4H-carborundum [P6$_3$mc, no. 186], Sc-P pair ($\mathrm{Sc_{Si}}$–$\mathrm{P_{C}}$), ground-state configuration in each charge state
functional: r²SCAN
remark: not checked against measurements
relaxation volume in charge state +1 with the Fermi level at the valence band maximum: 19.9 Å3
defect relaxation volume in charge state +1 at E$_F$ = E$_{CBM}$: 20.2 Å3
∂E^f/∂ε$_{biax}$, (001) plane, tensile ε > 0, q = +1, E$_F$ = VBM: -668 meV/%
rate of change of the formation energy with uniaxial-stress tensile strain along [100], q = +1, Fermi energy at the valence band edge, lowest value over orientations: -268 meV/%
formation energy change per unit tensile strain under [100] uniaxial stress, highest value over orientations, q = +1, E$_F$ at the valence band maximum: -264 meV/%

amorphous InGaZnO4 with 6.9 OH per nm², band of the O-H stretch of hydrogen-bonded OH bonded to Ga and In (the higher in wavenumber of 2 such; one mode per cell) at the reacting site after the step O-H* + WF6 → O-WF5* + HF, 1.2 nm² cell
functional: rev-vdW-DF2
remark: one small patch, and a learned potential made the glass; the product may have lower forms
average interatomic distance in the bonds that stretch: 0.983 Å

second transition state for Si-N bond cleavage in the silicon nitride cluster model SiF$_3$-NHSiH$_3$ by HF in water, 2 further explicit waters, etchant at 1 mol/L, associative path; at this point: H transfer
functional: B3LYP-D4/C-PCM
distance between the central Si and the leaving N: 1.783 Å
abs(ν$_{imag}$): 784 1/cm

an O vacancy near the interface of amorphous La2O3 on amorphous SiO2, 3.3 Å into the amorphous SiO2 from interface 1, at a site bonded to 2 Si
functional: r²SCAN
remark: one site in one model; one charge is only metastable; the same calculation in HSE06 missed its lab check
+2/0 CTL referenced to the VBM of amorphous La$_2$O$_3$: -0.03 eV
+1/0 CTL referenced to the VBM of amorphous La$_2$O$_3$: -0.36 eV

Si$_3$N$_4$/Al$_{0.25}$Ga$_{0.75}$N structure with polar interfaces, Ga dangling bond (backed by three N) (charge +1; 1.1 Å into the Al0.25Ga0.75N from the interface at the metal face (0001) of Al0.25Ga0.75N; nearest its centre are Ga at 0.0 Å, N at 1.9 Å and N at 1.9 Å) in a stack
functional: PBEsol on HSE06 geometries
remark: atoms' shifts narrowly missed their lab check; one small model of the interface
initial-state contribution to the defect-induced Ga 2p binding-energy shift of an atom 3.3 Å from the defect's center: 0.41 eV
initial-state contribution to the defect-induced Al 2p binding-energy shift of an atom 3.3 Å from the defect's center: 0.38 eV
initial-state contribution to the defect-induced N 1s binding-energy shift of an atom 3.5 Å from the defect's center: 0.51 eV
defect-induced N 1s BE shift without final-state effects (mean of 2 atoms 3.7 Å from the defect center): 0.33 eV

bare Co(0001), C atom (bonded to H and 2 C, and to Co of the surface) of intact adsorbed MgCp2, coverage 1.19 per nm²
functional: r2SCAN ΔSCF on r2SCAN+rVV10 geometries
remark: its lab check passed, but had no case like this; partly dissociated, with a bond stretched by over 18%; at best metastable, as a reacted form is lower
binding energy of the C 1s photoemission line (zero at the Fermi level, calibrated using one measured line): 284.47 eV

Ir(CH$_2$CHCH$_2$)(CO)$_3$* → Ir(CH$_2$CHCH$_2$)(CO)$_2$* + CO* on NH-precovered Ir(111) (5.6 NH/nm²), 1.61 nm² surface supercell
functional: harmonic transition-state theory on RPBE//rev-vdW-DF2
remark: the layer has a lower arrangement that the search missed; the layer rearranges into a higher form than its reference, and a lower one may exist; the search may have missed a lower arrangement of the layer; may be too fast, as any rise to the separated fragments isn't counted
log10 of the probability of reaction per impinging gas molecule at 300 °C, provided the layer does not block it: -4.4

gas-phase reaction Mo(MeCp)(CO)2(NO) + Si(NH2)4 → Mo(NHSi(NH2)3)(CO)2(NO) + MeCpH, second reactant: a molecular model of an amino group; surface modeled: silicon nitride; MeCpH: 1-methylcyclopentadiene
functional: ωB97X-D3(BJ) (ωB97X-V for some structures)
remark: another of the model's groups binds in the highest saddle, which may lie too low
entropy of activation at 298 K and 1 bar (singlet pathway, from separated reactants): -189.2 J/(mol K)
ZPE(TS) − ΣZPE(isolated reactants) for the singlet path: -10.3 kJ mol⁻¹

amorphous In-Ga oxide (In:Ga = 1:5), Ga atom (with a share of the trapped electrons; neighbours O at 1.90, 1.90 and 1.91 Å; nearest metal In at 2.65 Å; 1.7 Å from the defect) at an O vacancy holding one H (charge -1; as H on metal; the missing O was bonded to 1 In and 2 Ga; nearest metals Ga at 1.7 Å, In at 1.8 Å, Ga at 2.2 Å, Ga at 3.2 Å and Ga at 3.3 Å)
functional: LAK ΔSCF on r2SCAN geometries
remark: not checked against measurements; a learned potential made the glass; metals trap two of the electrons, and in HSE06 such forms are almost never as stable as charge +1; without the cell's charged background, about 0.2 eV higher per unit of positive charge
Ga 2p core-level binding energy shift relative to the Ga average in the defect-free film: -0.74 eV

bare (110) facet of InP, band of the rock of CH3 bonded to N (the lower in wavenumber of 2 such; 3 modes per cell) at the reacting site after the step SiMe3(NMe2) → SiMe3* + NMe2*, 1.5 nm² supercell
functional: r2SCAN+rVV10
remark: not checked against measurements; the product may have lower forms
surface-normal component of the infrared intensity per cell: 0.4 km/mol

bare β-Mo2N(001), recoil ejection of Mo from the surface, one trajectory with 7.835 eV imparted along the outward normal to Mo lying 0.43 Å below the uppermost atom and held to the surface by 2 Mo-N bonds, 1.44 nm² surface cell at 0 K
functional: r2SCAN molecular dynamics
ΔE$_{pot}$ at 14.6 fs: 1.14 eV
ΔE$_{pot}$ at 27.37 fs: 2.34 eV
ΔE$_{pot}$ at 44.12 fs: 3.90 eV
ΔE$_{pot}$ at 63.76 fs: 5.18 eV
ΔE$_{pot}$ at 89.03 fs: 5.89 eV
ΔE$_{pot}$ at 122.71 fs: 6.48 eV

Si(001) with an overlayer of HfO$_2$, Si atom (bonded to 1 B at 2.08 Å and 3 Si at 2.32 to 2.37 Å; bonded to the added B; 1.9 Å into the Si from the interface) at a Si dangling bond (backed by two Si and one O) with B in place of the Si (charge 0; 0.9 Å into the Si from the interface) in a stack
functional: r2SCAN ΔSCF on HSE06 geometries
remark: atoms' shifts narrowly missed their lab check; one small model of the interface; the frozen core made Si's shifts 12% too large in test molecules
Si 2p XPS chemical shift from the mean binding energy inside the defect-free silicon: -0.18 eV

amorphous In-Zn oxide (In:Zn = 2:1), O atom (neighbours Zn at 2.08 Å (which has 5 O), In at 2.15 Å (6 O), In at 2.20 Å (5 O), In at 2.40 Å (5 O), In at 2.42 Å (6 O)), defect-free, quenched sample 5, 1 eV broadening, energy scale calibrated to ZnO's measured peak
functional: r2SCAN with half a core hole
remark: such values missed their lab check; a learned potential made the glass
photon energy at which the O K-edge absorption cross section first reaches 0.25 Mb: 531.39 eV
O K-edge XAS centroid (528–548 eV): 538.21 eV
oxygen K-edge absorption peak energy (1st of 2 peaks): 534.8 eV
O K-edge absorption peak energy (2nd of 2 peaks): 538.6 eV

gaseous SiH2(OMe2), name: (dimethyl ether)dihydridosilicon
functional: binary-encounter-Bethe (BEB) theory on G0W0 levels//ωB97X-D3(BJ)
remark: not checked against measurements
rate coefficient for ionization by electron impact (Maxwell–Boltzmann distribution, k_BT_e = 2 eV): 9.8e-16 m³/s
rate coefficient for ionization by electron impact (Maxwell–Boltzmann distribution, k_BT_e = 3 eV): 5.3e-15 m³/s
rate coefficient for ionization by electron impact (Maxwell–Boltzmann distribution, k_BT_e = 5 eV): 2.5e-14 m³/s
rate coefficient for ionization by electron impact (Maxwell–Boltzmann distribution, k_BT_e = 10 eV): 1.1e-13 m³/s

Ga dangling bond with three N back-bonds plus an added Cl atom near the interface between SiO$_2$ and the polar faces of GaN, distance from interface 1 0.6 Å, within GaN, (0001) Ga-face in contact with SiO$_2$
functional: HSE
remark: one site in one model; the site was built around H, so may be tight; a lower structure may be missing; the passivant doesn't stay bonded at the defect; the defect moves or rebonds away from this site; not checked against measurements
reaction energy ΔE of passivation by atom exchange with Cl$_2$ molecules, for a Fermi level in the middle of the GaN band gap (ΔE < 0 if exothermic): -1.12 eV
energy of passivation by HCl with release of 1/2 H$_2$ (exothermic if negative), Fermi level at mid-gap of GaN: -0.14 eV

V_As–Cl complex near the Al$_2$O$_3$/cation-terminated In$_{0.5}$Ga$_{0.5}$As(001) interface, In$_{0.5}$Ga$_{0.5}$As side, 2.0 Å from interface 1, i.e. the upper (001) face of In$_{0.5}$Ga$_{0.5}$As with cation termination meeting Al$_2$O$_3$
functional: TASK
remark: one site in one model; a metastable level in HSE06; the same calculation in HSE06 missed its lab check
E$_t$ − E$_v$ (+1/0), In$_{0.5}$Ga$_{0.5}$As: 0.07 eV

rhombohedral diantimony tritelluride [R-3m, no. 166], Li interstitial defect ($\mathrm{Li_{i}}$), under the most favourable growth conditions for the dopant, Δμ_Li = -1.66 eV relative to the elemental phase
functional: r2SCAN+rVV10 with HSE06 band edges + a hydrogenic model with r2SCAN's band mass
remark: an unsure finite-size correction; a lower state may be missing; not checked against measurements
defect formation energy at the valence band maximum (q = 0): 0.77 eV

cubic Y2O3 [Ia-3], Ge on Y's site next to N on O's site, charge 0, on the Y site with 6 O at 2.25 to 2.33 Å, atom: N with 1 Ge at 1.83 Å and 3 Y at 2.39 to 2.45 Å, part of the defect
functional: r²SCAN
ground-state Bader charge of N: -1.76 e

amorphous 1:3:6 indium-gallium-zinc oxide, Ga atom (bonded to 4 O; 2.44 Å from the defect) at interstitial H (charge -1; as H on metal; nearest metals Zn at 1.7 Å, Ga at 1.9 Å, Zn at 2.1 Å, Ga at 2.4 Å and Zn at 2.9 Å)
functional: LAK on r2SCAN geometries
remark: such values missed their lab check; a learned potential made the glass; usually not the lowest form at this charge
⁷¹Ga quadrupole coupling constant (C_Q): 14.8 MHz

a shorted capacitor of tetragonal (P4mm) KNbO3 (001) between Ru-ended RuAl(001) electrodes, 16 cation planes thick, ending in NbO2 below and KO above, CsCl-type RuAl strained to fit the film, abrupt single-domain model, polarized toward the top interface, planes counted from the interface that the polarization points away from
functional: r2SCAN+rVV10
remark: not checked against measurements; the electrode is strained by up to 5.8%
out-of-plane polar off-centering of cations relative to anions in cation plane 7: 0.11 Å
out-of-plane polar off-centering of cations relative to anions in cation plane 8: 0.06 Å
out-of-plane polar off-centering of cations relative to anions in cation plane 9: 0.11 Å
out-of-plane polar off-centering of cations relative to anions in cation plane 10: 0.06 Å
out-of-plane polar off-centering of cations relative to anions in cation plane 11: 0.11 Å
out-of-plane polar off-centering of cations relative to anions in cation plane 12: 0.06 Å

a-Ni$_{72}$Al$_{18}$N$_{10}$, melt-quenched, ferromagnetic initial moments
functional: r2SCAN on PBEsol geometries
remark: this functional tends to overestimate metals' moments; a learned potential made the glass
mean on-site moment magnitude: 0.07 μB
largest magnitude of a site magnetic moment: 0.56 μB

ligand-transfer intermediate in the gas-phase reaction Ti(CH$_3$)Br$_3$ + Al(CH$_3$)$_3$ → Ti(CH$_3$)$_2$Br$_2$ + Al(CH$_3$)$_2$Br, spin singlet, original and newly formed bonds coexisting
functional: ωB97X-D3(BJ)
S − ΣS(free reactants) at 298 K, 1 bar: -194.8 J/(mol K)
length of the additional Ti-Al bond between the two reactants: 2.66 Å
Mayer bond order of the extra titanium–aluminum bond connecting the two reactant fragments: 0.23
length of the additional Ti-C bond between the two reactants: 2.55 Å
Mayer bond order of the extra titanium–carbon bond connecting the two reactant fragments: 0.39
sum of Hirshfeld atomic charges Σq over the fragment from reactant 1: -0.10 e

bare Ag(111) substrate, ordered monolayer of the thiol C6HF5S (R-SH → RS* + ½ H2, R = pentafluorophenyl), packing density 2.78 molecules/nm², 1 per supercell
functional: rev-vdW-DF2
remark: this kind of calculation missed its lab check; without the metal adatoms that real thiolates bind; such tilts were far too large
chain tilt angle from the surface normal: 46 degrees

zircon (ZrSiO$_4$), Ta interstitial defect ($\mathrm{Ta_{i}}$)
functional: DD-RSH-CAM
remark: this charge state isn't settled
r$_{min}$(Ta–O), charge state q = -2: 2.17 Å
r$_{min}$(Ta–O), charge state q = -3: 2.17 Å
r$_{min}$(Ta–O), charge state q = -5: 2.20 Å

clean Ge(100)-p(2×2) with buckled dimers, surface Ge atom (bonded to 3 Ge, and to Si of the adsorbate; 0.4 Å below the adsorbate-free surface's top heavy atom) beside the adsorbed product of the step SiH3(NiPr2) → SiH3* + NiPr2*, coverage 0.78 × 10¹⁴ cm⁻²
functional: r2SCAN on r2SCAN+rVV10 geometries
remark: the product may have lower forms
ground-state Bader charge of Ge: -0.17 e
Q$_{Bader}$ of Ge (final state, incl. core-hole charge): -0.66 e

gas-phase dissociative electron attachment e⁻ + GaMe(Me-amd) → Ga(Me-amd) + CH3⁻, Me-amd: N,N'-dimethylacetamidinato
functional: CCSD(T)//ωB97X-D3(BJ)
remark: not checked against measurements
thermochemical threshold at 0 K: 1.24 eV

ligand-exchange equilibrium [Pd(C$_2$H$_7$NO)(H$_2$O)$_2$]²⁺ + C$_2$H$_7$NO ⇌ [Pd(C$_2$H$_7$NO)$_2$]²⁺ + 2 H$_2$O in water, ligand, in any protonation state: ethanolamine
functional: r2SCAN-D4/SMD//B3LYP-D4 with 12 explicit outer waters
remark: the same calculation in ωB97M-V/SMD missed its lab check; the method's mean absolute error on like measurements is 2.9 log units
log10 of the association constant at 25 °C: 10.4

α-cristobalite SiO2(101) with 4.9 single silanols per nm², reaction O-VOCl2* + NH3 → O-VOCl(NH2)* + HCl (co-reactant's ligand exchange; following O-H* + VOCl3 → O-VOCl2* + HCl; the grafted V is bonded to one O of the surface), 1.63 nm² cell
functional: ωB97M-V//r2SCAN+rVV10
remark: r2SCAN+rVV10 missed its lab check on barriers
E$_a$ from the adsorbed state: 1.28 eV
relative energy of the transition state (zero = separated reactants): 0.42 eV
E$_b$,rev referenced to the adsorbed products: 0.39 eV
overall kinetic barrier for reaction and desorption (largest cumulative climb between any state and a later one): 1.32 eV

diamond(001)-2×1 with the rest of the surface covered by H, reaction B(CH3)3(g) → B(CH3)2* + CH3* (dissociative adsorption) at the two atoms of one dimer (bare C and bare C), surface cell area 1.01 nm²
functional: RPBE//r2SCAN+rVV10
remark: r2SCAN+rVV10 missed its lab check on barriers
E$_a$ from the adsorbed state: 1.23 eV
relative energy of the transition state (zero = separated reactants): 1.50 eV
barrier for the reverse reaction: 2.15 eV
overall barrier height, largest energy difference between any state and a later, higher one: 1.50 eV

bare, unpassivated (111) Cu$_2$O, C atom (bonded to H, O and 2 C) of intact adsorbed iPrOH, coverage 0.81 × 10¹⁴ cm⁻²
functional: HSE06 ΔSCF on r2SCAN+rVV10 geometries
remark: not checked against measurements; another termination may be more stable; the surface is metastable, as it has a lower form; includes a rearrangement of the slab; less sure, as electrons probably drifted into a level that the hole pulls down
ΔBE(C 1s) vs. gas-phase iPrOH C bonded to H, O and 2 C: 0.06 eV

beta-Ga2O3 [C2/m], Mg on Ga's site next to Zn on Ga's site, in its lowest form at each charge
functional: DD-r2SCAN
remark: the supercell may bias an open shell's anisotropy; not checked against measurements
∂E^f/∂ε$_{biax}$, (001) plane, tensile ε > 0, q = -1, E$_F$ = VBM: -141 meV/%
slope of defect formation energy vs. tensile strain, uniaxial stress along [100], charge -1, Fermi level at the valence band edge: -48 meV/%

the aqueous cleavage of the Ga-O bond of [Ga(OH)3-OSi(OH)3]⁻ (a cluster model of a silicate of Ga) by H3PO4, 3 further explicit waters, etchant at 1 mol/L, a path on which the metal first binds the new group
functional: LC-ωPBE-D3(BJ)/SMD//B3LYP-D4
remark: this method missed its lab check; includes the metal's uptake of water; the metal may hold too few waters; forms with a further bridge, which can be much lower, were left out
free energy of intermediate 1 (bond not yet cleaved, new ligand other than water bound to the metal) at 25 °C with respect to the separated reactants: -46.3 kJ mol⁻¹
ΔG of the product complex vs. separated reactants (25 °C): -26.8 kJ mol⁻¹